First-principles data

When Zr2RuGe2 (space group C2/m) is calculated with DFT-r2SCAN, the occupation n_4p per Ge atom is 2.9 and the germanium 4p band centre (filled states only, Fermi level at zero) is -3.54 eV.
When Ba<sub>3</sub>Ir<sub>4</sub>Ge<sub>16</sub> (space group No. 139) is calculated with DFT-r2SCAN, the occupation n_4p per Ge atom is 2.7 and the germanium 4p band centre (filled states only, Fermi level at zero) is -3.53 eV.
We ran DFT-r2SCAN on Ca2RhPt4Ge3 (space group P-4m2) and found that its occupation n_4p per Ge atom is 3.0 and its germanium 4p band centre (filled states only, Fermi level at zero) is -4.15 eV.
We ran r2SCAN+U on CsRb<sub>2</sub>PuF<sub>6</sub> (space group No. 14) and found that its occupation n_5f per Pu atom is 5.2, its normalized first moment of the occupied Pu 5f projected density of states about the VBM is -0.47 eV, its occupation n_2p per F atom is 5.7 and its normalized first moment of the occupied F 2p projected density of states about the VBM is -5.06 eV.
When V<sub>2</sub>AlC (space group No. 166) is calculated with DFT-r2SCAN, the occupation n_3d per V atom is 3.9, the vanadium 3d band centre (filled states only, Fermi level at zero) is -2.49 eV, the occupation n_3p per Al atom is 2.3, the aluminum 3p band centre (filled states only, Fermi level at zero) is -3.30 eV, the occupation n_2p per C atom is 3.3 and the carbon 2p band centre (filled states only, Fermi level at zero) is -4.56 eV.
We ran r2SCAN+U on UNpO4 (space group R-3m) and found that its occupation n_6d per U atom is 1.4, its normalized first moment of the occupied U 6d projected density of states about the VBM is -5.16 eV, its occupation n_5f per U atom is 2.7, its normalized first moment of the occupied U 5f projected density of states about the VBM is -1.24 eV, its occupation n_6d per Np atom is 1.3 and its normalized first moment of the occupied Np 6d projected density of states about the VBM is -5.03 eV.
When La4PtN2Te2 (space group C2/m) is calculated with r2SCAN+rVV10, the occupation n_2p per N atom is 3.8, the normalized first moment of the occupied N 2p projected density of states about the VBM is -1.21 eV, the occupation n_5s per Te atom is 1.7, the normalized first moment of the occupied Te 5s projected density of states about the VBM is -9.94 eV, the occupation n_5p per Te atom is 4.6 and the normalized first moment of the occupied Te 5p projected density of states about the VBM is -1.52 eV.
When La10In3As3 (space group P-62m) is calculated with DFT-r2SCAN, the occupation n_5d per La atom is 2.1, the lanthanum 5d band centre (filled states only, Fermi level at zero) is -1.45 eV, the occupation n_4f per La atom is 0.1, the lanthanum 4f band centre (filled states only, Fermi level at zero) is -1.14 eV, the occupation n_5s per In atom is 1.2 and the indium 5s band centre (filled states only, Fermi level at zero) is -5.23 eV.
We ran r2SCAN+rVV10 on KAgPuTe<sub>3</sub> (space group No. 63) and found that its occupation n_3p per K atom is 6.0, its normalized first moment of the occupied K 3p projected density of states about the VBM is -13.91 eV, its occupation n_4d per Ag atom is 9.8, its normalized first moment of the occupied Ag 4d projected density of states about the VBM is -4.14 eV, its occupation n_6d per Pu atom is 2.5 and its occupation n_5f per Pu atom is 5.2.
When Sr<sub>2</sub>UAmO<sub>6</sub> (space group No. 14) is calculated with r2SCAN+U, the occupation n_5f per Am atom is 6.2, the normalized first moment of the occupied Am 5f projected density of states about the VBM is -0.74 eV, the occupation n_2p per O atom is 4.9 and the normalized first moment of the occupied O 2p projected density of states about the VBM is -3.79 eV.
When BaIr2Ga2 (space group Fddd) is calculated with DFT-r2SCAN, the occupation n_5p per Ba atom is 5.9, the barium 5p band centre (filled states only, Fermi level at zero) is -13.24 eV, the occupation n_5d per Ir atom is 8.2, the iridium 5d band centre (filled states only, Fermi level at zero) is -2.34 eV, the occupation n_4s per Ga atom is 1.3 and the gallium 4s band centre (filled states only, Fermi level at zero) is -6.70 eV.
When YSc<sub>2</sub>Ag<sub>2</sub> (space group No. 127) is calculated with DFT-r2SCAN, the occupation n_4d per Y atom is 2.2, the yttrium 4d band centre (filled states only, Fermi level at zero) is -1.19 eV, the occupation n_3d per Sc atom is 1.8, the scandium 3d band centre (filled states only, Fermi level at zero) is -1.33 eV, the occupation n_4d per Ag atom is 9.7 and the silver 4d band centre (filled states only, Fermi level at zero) is -5.33 eV.